DFT results

Within PET-OMat-S (machine-learned potential), CuPtZr₃Hf₃ (space group R3) is found to have a formation energy of -0.25 eV/atom.

Within DFT-PBEsol, CdBeSeTe (space group R3m) (remark: without LO-TO splitting) is found to have a highest-frequency Γ mode without LO–TO splitting of 466 cm-1.

Within TASK, PbRhZrLi (space group F4̄3m) is found to have a CBM effective mass of 2.20 m0.

Al₂Nb₅W (space group P4̄m2) was studied in DFT-HSE06, where its mean atomic volume equals 16.9 Å3/atom.

Within DFT-PBEsol, rhombohedral MoLu₆O₁₂ (space group R3̄) (-2% uniaxial strain parallel to [0001]) is found to have a theoretical band-gap energy of 1.87 eV.

Within BEEF-vdW, CuIn6Sb2 (space group P-62m) (P-62m order with 50% unlike pairs) is found to have a near-Fermi-level density of states (DOS, window half-width ≈ 0.4 eV) of 0.447 states/eV per atom.

Within PET-OMAD-S (machine-learned potential), PbCuLa (space group P6₃mc) ((101̄0) biaxial strain, ε = -1.5%) is found to have an elastic strain energy of 3.237 meV/atom and a mean in-plane stress σ∥ (positive = tensile) of -1.452 GPa.

Within DFT-PBEsol, Ru₇Ag (space group Fm3̄m) (remark: doubtful) is found to have a near-Fermi-level density of states (DOS, window half-width ≈ 0.2 eV) of 1.216 states/eV per atom.